| crystal | symmetry | system | observed | method | remark | result |
|---|---|---|---|---|---|---|
| Te3I | P4/nmm | - | - | rev-vdW-DF2 | - | theoretical electronic band gap 0.0 eV |
| Ti5Ta2C2N6 | C2/m | - | - | r²SCAN | - | net magnetization 0.0 μ_B/atom |
| TlYO2Br2 | Pmmn | - | - | r2SCAN+rVV10 | - | theoretical electronic band gap 1.2 eV |
| SiC: 4H-SiC with 2 N added and 3 C removed, in charge state +2, structure 4160fc | - | - | - | PBEsol | - | energy relative to the starting structure -0.36 eV |
| silicon (111) surface strained by −2% with CH3 groups on two thirds of its sites and bromine on the rest | - | - | - | GGA-PBEsol | counted from the hydrogen-terminated face | additional surface stress -0.320 N/m |
| high-k/metal gate stack of TiN over 1.9 nm HfO2 over 0.7 nm SiO2 with 3 N incorporated in the oxygen plane and 4 Mo in the contact plane | - | - | - | GGA-PBEsol | - | ideal work of separation 7.35 J/m^2 |
| ThSn3N | R-3m | - | - | r²SCAN | - | cell volume per atom 25 Å³/atom |
| VOF3 | Cc | - | VOF3 (phase not stated): density 2.459 g/cm³ (293 K, pycnometry) | r2SCAN+rVV10 | - | D_calc 3.46 g/cm3; formation energy ΔEcp relative to the most competing phases 24 meV atom⁻¹; cohesive energy (E_coh) 4.95 eV atom⁻¹ |
| TaZnB4 (tantalum zinc boride) | P6/mmm | - | - | GGA-PBE | - | D_calc 8.46 g/cm3; formation energy ΔEcp relative to the most competing phases 148 meV atom⁻¹; cohesive energy (E_coh) 5.89 eV atom⁻¹; electronic density of states at the Fermi level N(EF) 0.31 per eV per atom |
| La2ScMgSb2 (lanthanum scandium magnesium antimonide) | P-4m2 | (001) surface | - | r2SCAN+rVV10 | - | surface energy σ 0.8 J/m^2 |
| ThPt6B2 | P-6m2 | - | - | r²SCAN | - | D_calc 15.61 g/cm3; formation energy ΔEcp relative to the most competing phases 95 meV atom⁻¹; cohesive energy (E_coh) 6.49 eV atom⁻¹; electronic density of states at the Fermi level N(EF) 0.25 per eV per atom |
| NaRuAs (sodium ruthenium arsenide) | P4/nmm | - | - | r2SCAN+rVV10 | - | cell volume per atom 19 Å³/atom |